Calculated properties

## Cd(OH)Cl (cadmium chloride hydroxide) (space group P63mc)
r2SCAN+rVV10 results
ρ: 4.65 g/cm^3
cohesive energy per atom: 3.26 eV per atom

## TaSbN2 (space group R-3m)
r2SCAN+rVV10 results
ρ: 9.42 g/cm^3
formation energy with respect to competing phases: 241 meV atom⁻¹
cohesive energy per atom: 5.79 eV per atom
Fermi-level density of states: 0.26 per eV per atom

## Ga3Mo3Ge2As (space group C2)
r2SCAN+rVV10 results
ρ: 8.88 g/cm^3
formation energy with respect to competing phases: 54 meV atom⁻¹
cohesive energy per atom: 4.45 eV per atom
Fermi-level density of states: 0.48 per eV per atom

## ZrAs2O7 (space group P21)
r2SCAN meta-GGA results
ρ: 3.56 g/cm^3
formation energy with respect to competing phases: 9 meV atom⁻¹
cohesive energy per atom: 5.14 eV per atom

## Mg5Zr2Rh3 (space group P4/mmm)
r2SCAN meta-GGA results
ρ: 5.33 g/cm^3
formation energy with respect to competing phases: 27 meV atom⁻¹
cohesive energy per atom: 4.11 eV per atom
Fermi-level density of states: 0.49 per eV per atom

## Bi2Sr2O7 (space group Fd-3m)
BEEF-vdW results
ρ: 6.61 g/cm^3
formation energy with respect to competing phases: 21 meV atom⁻¹
Fermi-level density of states: 0.48 per eV per atom

## Ge3Si9N16 (space group P-6)
r2SCAN meta-GGA results
ρ: 3.80 g/cm^3
formation energy with respect to competing phases: 7 meV atom⁻¹
cohesive energy per atom: 5.65 eV per atom

## MoO3 (space group P212121)
r2SCAN meta-GGA results
ρ: 3.50 g/cm^3
formation energy with respect to competing phases: 19 meV atom⁻¹
cohesive energy per atom: 5.59 eV per atom
lab value: MoO3 (Pnma): density 4.7 g/cm³ (298 K); MoO3 (orthorhombic, Pnma): cohesive energy 2136 kJ/mol (atomization energy at 0 K)